Computed values

r2SCAN+rVV10 gives Amm2 BaTiO3(100) on P63/mmc MoSe2(0001) a work of separation of 0.521 J m⁻² and a d<sub>min</sub> (film–substrate) of 2.98 angstrom.

r²SCAN predicts that Y<sub>3</sub>GaO<sub>6</sub> (space group Cmc2<sub>1</sub>) has a shear modulus μ of 68 GPa and a modulus of elasticity of 178 GPa.

HSE06 with r2SCAN's spin-orbit shift gives PdS2 on ZrSSe a calculated band gap of ZrSSe of 1.38 eV and a calculated band gap of PdS<sub>2</sub> of 2.21 eV.

r²SCAN predicts that CrIrO<sub>4</sub> (space group I4<sub>1</sub>md) has an in-plane strain for the best simple symmetry-conserving match to the nickel (001) substrate of 22.3 %.

HSE06 + spin-orbit coupling predicts that InP<sub>0.1875</sub>As<sub>0.8125</sub>/Ga<sub>0.0625</sub>In<sub>0.9375</sub>P grown on InP(001) has a conduction band offset ΔE<sub>c</sub> (positive if lower in InP0.1875As0.8125) of 0.382 eV, a valence band offset ΔE<sub>v</sub> (positive if lower in Ga0.0625In0.9375P) of 0.472 eV, a calculated band gap of InP0.1875As0.8125 of 0.511 eV and a calculated band gap of Ga0.0625In0.9375P of 1.36 eV.

r2SCAN+rVV10 predicts that P42/nmc Nb4O5(201) on P63/mmc InGaO3(10-10) (remark: this method failed a lab check: work of separation) has a work of separation of 1.74 J m⁻².

r2SCAN+rVV10 gives cubic MgS(100)/cubic ZnSe(110), coincidence cell 2 a work of separation of 0.268 J m⁻², a d<sub>min</sub> (film–substrate) of 2.43 angstrom and an interface dipole of -0.593 eV.

r2SCAN+rVV10 predicts that cubic ZrO<sub>2</sub>(111)/rhombohedral Ba<sub>3</sub>As<sub>2</sub>O<sub>8</sub>(0001) has a work of separation of 0.733 J m⁻², a d<sub>min</sub> (film–substrate) of 2.09 angstrom and an interface dipole of 2.48 eV.

r2SCAN+rVV10 gives zircon-type TbAsO<sub>4</sub>(100)/rhombohedral Sb<sub>2</sub>Te<sub>3</sub>(0001) a work of separation of 0.318 J m⁻², a d<sub>min</sub> (film–substrate) of 3.11 angstrom and an interface dipole of 0.200 eV.

HSE06 with spin-orbit coupling where it matters, at 300 K gives TlInGa<sub>2</sub>Se<sub>4</sub> (space group I422) a HSE06 hole DOS mass of 1.05 m₀.

r²SCAN gives Sc<sub>4</sub>Pb<sub>2</sub>O (space group I4/mmm) a shear modulus μ of 40 GPa and a modulus of elasticity of 103 GPa.

r2SCAN+rVV10 with HSE06 band edges gives a fcc Ag(110) contact on cubic TiCoSb(110) (remark: this method failed a lab check: a barrier's change between two metals on one substrate) a Schottky barrier height for electrons of 0.834 eV and a Schottky barrier height for holes of 0.566 eV.

r2SCAN with HSE06 band edges gives the MoSi<sub>2</sub>/Si(111) interface, with interfacial Sb (remark: this method failed a lab check: a barrier's change on adding atoms) a Schottky barrier height for electrons of 0.469 eV and a Schottky barrier height for holes of 0.650 eV.

r2SCAN+rVV10 with HSE06 band edges predicts that a film of orthorhombic Sr<sub>3</sub>Sn<sub>2</sub>O<sub>7</sub>(100) on cubic ZnSe(110), coincidence cell 2 has a valence band offset ΔE<sub>v</sub> (positive if lower in ZnSe) of -1.66 eV and a conduction band offset ΔE<sub>c</sub> (positive if lower in ZnSe) of 0.128 eV.

r2SCAN+rVV10 gives rhombohedral CuInO<sub>2</sub>(01-12)/tetragonal AgInS<sub>2</sub>(101) a work of separation of 0.751 J m⁻², a d<sub>min</sub> (film–substrate) of 2.13 angstrom and an interface dipole of -0.400 eV.

r2SCAN+rVV10 gives tetragonal CoSn<sub>2</sub>(100)/tetragonal AlGaAs<sub>2</sub>(100) [zincblende (110)] (remark: this method failed a lab check: work of separation) a work of separation of 0.786 J m⁻².